Task: estimate the r²SCAN + T-matrix and Boltzmann transport result for a fluorine atom occupying an oxygen lattice site in monoclinic zirconia (P2_1/c) (threefold O site, charge +1, no free-carrier scattering, 1e20 defects/cm³, averaged over directions) (remark: this method missed its lab check on dopants that give free carriers; the defect's scattering is probably a little low; the host's anharmonic force constants fit less well than usual).
Answer: lattice thermal conductivity at 300 K (free paths limited by boundaries to 20 nm) 5.03 W/(m K), lattice thermal conductivity at 300 K (free paths limited by boundaries to 100 nm) 7.40 W/(m K) and lattice thermal conductivity at 300 K (free paths limited by boundaries to 1000 nm) 9.65 W/(m K)

Task: estimate the rev-vdW-DF2 result for CCHCCHO(ads) → CCHO(ads) + CHC(ads) on Mo(321).
Answer: C-C distance in the transition state (breaking bond) 1.81 Å, magnitude of the transition state's imaginary frequency (rigid slab) 335 cm-1, net Bader charge on the adsorbate in the transition state -2.67 e and zero-point correction to the forward barrier -0.09 eV

Q: What does ωB97M-V//ωB97X-D3(BJ) give for the gas-phase dissociative electron attachment e⁻ + Te(OMe)2 → Te(OMe) + OCH3⁻ (remark: not checked against measurements)?
A: The thermochemical threshold energy at 0 K is 0.83 eV.

Task: estimate the rev-vdW-DF2 result for the elementary step CHCHCCHCH* → CHCHCCHC* + H* over the silicon-terminated (021) facet of C49-phase TiSi2 (axis convention a < c < b) (remark: this method missed its lab check).
Answer: activation barrier from the adsorbed reactant 0.70 eV

Q: What does r²SCAN+rVV10 give for the reaction Si2Cl6(g) → Si2Cl5* + Cl* (dissociative adsorption) at two neighbouring rebonded atoms at a step's foot (bare Si and bare Si) on otherwise H-terminated Si(001)-(2×1) with rebonded SB steps (4.73 nm² cell) (remark: not checked against measurements)?
A: The adsorption energy before reaction (negative if bound) is -1.27 eV and the reaction energy (from the separated reactants to the product) is -2.85 eV.

Task: estimate the HSE06 on r²SCAN geometries result for Li_i in amorphous Si2N2O (charge 0, mean over cells) (remark: not checked against measurements; a learned potential made the glass; charge or spin leaves the guest in some cells; the guest binds to a flaw of the glass in some cells).
Answer: barrier to migrate 10 Å from its lowest site 1.46 eV

Q: What does r²SCAN on HSE06 geometries give for an interstitial titanium atom in monoclinic hafnium oxide (P2_1/c) (charge +3, spin 1/2, about C1 symmetry, nucleus: O with 1 Ti at 2.15 Å and 4 Hf at 2.20 to 2.44 Å, 2.15 Å from the atom with the most spin)?
A: The quadrupole coupling eQVzz/h of ¹⁷O is -2.51 MHz and the net spin on the atom (in its Voronoi cell) is 0.030 electrons.

Task: estimate the harmonic transition-state theory on RPBE//rev-vdW-DF2 result for the surface reaction OC(O)CC(O)CF2O_ads → CF2C(O)CC(O)O_ads + O_ads on single-crystal Cu(111).
Answer: log10 of the forward rate constant in s⁻¹ (200 °C) -0.7, log10 of the forward rate constant in s⁻¹ (300 °C) 1.7, log10 of the forward rate constant in s⁻¹ (400 °C) 3.4 and log10 of the backward rate constant in s⁻¹ (300 °C, per site at unit coverages) 9.7

Q: What does a mean-field microkinetic model on optB88-vdW//rev-vdW-DF2 (worse than guessing on published processes) give for Rh growth on Rh(111) by thermal ALD with Rh(Me-amd)(CO)2–O2–CH3OH cycles (doses: 10 Pa for 2 s then 100 Pa for 10 s then 100 Pa for 10 s, with 5 s purges, Me-amd: N,N'-dimethylacetamidinate) (remark: this model missed its lab check; the model has no sink for the precursor's carbon, so any that stays limits growth; no growth of Rh, with solid C favoured; that may be false, as this functional puts deposition too far uphill)?
A: The net Rh growth per cycle (200 °C) is 0.00 atoms/nm².

Task: estimate the r²SCAN+rVV10 result for a neutral P atom on Ge's site in bare germanium (001) wafer surface, 2×1 reconstructed (1.28 nm² cell) (remark: this method missed its lab check).
Answer: segregation energy from the ninth atomic layer to the sixth atomic layer (negative if favourable) -0.18 eV

Q: What does DFT-r2SCAN give for an O atom (bonded to 1 In and 3 Zn; 2.83 Å from the defect) at an O vacancy (charge 0; the missing O was bonded to 1 In and 3 Zn; nearest metals Zn at 1.5 Å, Zn at 1.7 Å, In at 1.9 Å, Zn at 2.5 Å and Zn at 3.6 Å) in amorphous In-Ga-Zn-O (In:Ga:Zn = 1:1:4) (remark: such values missed their lab check; a learned potential made the glass)?
A: The quadrupole coupling C_Q of ¹⁷O is 0.44 MHz and the field-gradient asymmetry η is 0.74.

Task: estimate the TASK result for V_Si near the 4H-SiC/SiO2 interface, SiO2 on both polar faces (3.2 Å into the 4H-SiC from interface 1, the Si face, (0001), of 4H-SiC against SiO2) (remark: one site in one model; a metastable level in HSE06; the defect moves or rebonds away from this site; the same calculation in HSE06 missed its lab check).
Answer: transition level above valence band of 4H-SiC (+1/0) 1.90 eV and transition level above valence band of 4H-SiC (0/-1) 0.41 eV